Formula, System, Functional, Remark, Defect-induced band shift relative to the Fermi level in cation plane 1 [eV], Defect-induced band shift relative to the Fermi level in cation plane 2 [eV], Defect-induced band shift relative to the Fermi level in cation plane 3 [eV], Defect-induced band shift relative to the Fermi level in cation plane 4 [eV], Defect-induced band shift relative to the Fermi level in cation plane 5 [eV], Defect-induced band shift relative to the Fermi level in cation plane 6 [eV]
(001)-oriented polar orthorhombic ZrO2 (space group Pca2_1) between short-circuited titanium-terminated TiN(111) electrodes, "8 cation planes thick, rock-salt TiN strained to fit the film, abrupt single-domain model, polarization counted from cubic fluorite, polarized from bottom to top, with one O moved from the film's outermost layer into the electrode at the top interface, one per 80 Å², neutral cell, planes counted from the interface that the polarization points away from", r2SCAN+rVV10, not checked against measurements; an electrode reconstructed; the defect may be spread over several sites, 0.01, 0.04, 0.07, 0.10, 0.13, 0.16